ZrF4 [Ccce], sheet, 2 layers by r2SCAN+D3(BJ) -> mean electron mass 2.50 m_e
ZnAlGaSeTe<sub>3</sub> [P1, No. 1] by PBEsol+D3(BJ) -> mean electron mass 0.35 m_e
MnGa<sub>2</sub>O<sub>4</sub> [C2/m, No. 12] by HISS (remark: not the ground state) -> mean electron mass 0.32 m_e
GaSiGe<sub>2</sub>C<sub>3</sub>N [Pm, No. 6] by r2SCAN -> mean electron mass 0.36 m_e
B4PAsSb2 [R3m] by PBEsol -> mean electron mass 0.32 m_e
CsCaSbCl<sub>6</sub> [P312, No. 149] by optPBE-vdW -> mean electron mass 1.24 m_e
SnGe<sub>4</sub>Si [Cm, No. 8] by r2SCAN (remark: doubtful) -> mean electron mass 0.13 m_e
Cd4SeSPo2 [I-4] by HSE06 -> mean electron mass 0.06 m_e
CdAlSbS [R3m, No. 160] by r2SCAN -> mean electron mass 0.16 m_e
Ag2BeS3SnTe [P1, triclinic] by BEEF-vdW -> mean electron mass 0.14 m_e
Li<sub>4</sub>SnO<sub>4</sub> [Cmcm, No. 63] by mBEEF -> mean electron mass 0.58 m_e
SnGeS<sub>3</sub> [P2<sub>1</sub>/c, No. 14], 2D sheet, 1 layer by r2SCAN -> mean electron mass 0.51 m_e
Zn<sub>2</sub>ZrTi<sub>3</sub>O<sub>10</sub> [Cm, No. 8] by HSE06 (remark: doubtful) -> mean electron mass 2.73 m_e
InAl<sub>2</sub>NP<sub>2</sub> [Imm2, No. 44] by vdW-DF2 -> mean electron mass 0.18 m_e
Ba<sub>2</sub>SrCaSe<sub>2</sub>S<sub>2</sub> [P2/m, No. 10] by r2SCAN (remark: doubtful) -> mean electron mass 0.43 m_e
NaMg<sub>2</sub>AlSe<sub>4</sub> [I-42m, No. 121] by vdW-DF2 -> mean electron mass 0.20 m_e